Computed values

Compound & Space group & Case & Functional & Result \\
\hline
MnPdO$_{4}$ & Fdd2, orthorhombic & - & r²SCAN+U & magnetic energy difference ΔE = E$_{other}$ − E$_{FM}$ (lowest-energy other order) -9 meV per magnetic atom \\
MgSi$_{10}$C$_{10}$ & R3m, rhombohedral & - & HSE06 & calculated band gap 1.83 eV \\
Pt$_{2}$SnBi & P-6m2, hexagonal & (10-10) slab & r2SCAN & surface energy γ 0.74 J m-2 \\
TaMn2B4 & Immm & - & r2SCAN & crystal density 8.98 g cm⁻³; signed distance to the hull of all other phases (positive above) -13 meV/atom; cohesive energy 6.17 eV per atom; density of states at the Fermi level 0.24 per eV per atom \\
GaSbSe & P-3m1, trigonal & - & r²SCAN+rVV10 & bulk modulus K 27 GPa \\
LaThSbTe & R3m, rhombohedral & - & r²SCAN+rVV10 & calculated band gap 0.00 eV \\
LiPdH$_{3}$ & R-3c, rhombohedral & - & r2SCAN & crystal density 4.61 g cm⁻³; signed distance to the hull of all other phases (positive above) 11 meV/atom; cohesive energy 2.84 eV per atom; density of states at the Fermi level 0.11 per eV per atom \\
Li$_{6}$GeSbSe$_{2}$ & I4/mmm, tetragonal & - & vdW-DF3-opt2 & magnetic moment per atom 0.00 μB per atom \\